DFT results

BaGeAs2O8 (C2/m), -1% (001) biaxial strain; HSE12s; theoretical band gap 5.6 eV
ordered Sc0.25Ga0.5Al0.25N (Amm2), under uniaxial strain of -0.75% in the [100] direction; DD-RSH-CAM; theoretical band gap 4.0 eV
V4Ge3Sn (R3m); HSE12; theoretical band gap 0.0 eV
Na2AcYTe2S2 (P2/m); HSE06 hybrid DFT; theoretical band gap 2.3 eV
BaWSe4 (I41/amd), -1% (001) biaxial strain; DD-RSH-CAM; theoretical band gap 2.2 eV
Zr4TiZn (P4/mmm); HSE06 hybrid DFT; theoretical band gap 0.0 eV
Al2PSb (Pmc21); HSE06 hybrid DFT; theoretical band gap 1.5 eV
RbKAgRhH6 (P3m1); HISS+SOC; theoretical band gap 3.7 eV